Computed values

Task: estimate the r2SCAN meta-GGA result for a (0 0 1) slab of Ti5In2Sn (I4/mmm, no. 139) (outermost layer 2 Ti, subsurface TiSn).
Answer: work function 4.01 eV